compound, symmetry, system, functional, remark, result
a regular Al-O bond near the interface of Al2O3 on GaN(0001), -, "1.1 Å into the amorphous Al2O3 from interface 2, the N face, (000-1), of GaN against Al2O3, total charge 0, reaction: Al-O + H2 → Al-H + H-O", DFT-HSE06, one path at one site in one model; not checked against measurements, forward energy barrier 1.63 eV; ETS − EFS 0.36 eV; reaction energy 1.26 eV
zinc-blende GaAs, F-43m, "Ga on As's site next to O on As's site, charge -1", DFT-r2SCAN, -, net Bader charge of one gallium atom located 4.4 Å from the centre of the defect 0.45 e; As Bader charge averaged over 2 atoms located 5.0 Å from the center of the defect -0.67 e; As Bader charge averaged over 2 atoms located 5.1 Å from the center of the defect -0.67 e; net Bader charge of one arsenic atom located 5.3 Å from the centre of the defect -0.67 e; net Bader charge of one arsenic atom located 5.8 Å from the centre of the defect -0.67 e
interstitial Ag in amorphous Al3O3N, -, "ground-state site in each structural model, averaged over models", HSE06 on r²SCAN geometries, not checked against measurements; a learned potential made the glass; charge or spin leaves the guest in some cells, ε(+2/+1) − Ev 0.88 eV
"surface-fluorinated α-Al2O3(0001), 10.2 F nm⁻²", -, "reaction Al(PEt3)* + 3 F* → Al vacancy + AlF3(PEt3)(g) at a top Al atom (originally bonded to 3 F and 3 O), on a reconstructed surface, cell area 1.37 nm²", r²SCAN+rVV10, "not checked against measurements; the surface has many rebuilt forms, and lower ones may exist", desorption energy (E_des) of the etch product 5.34 eV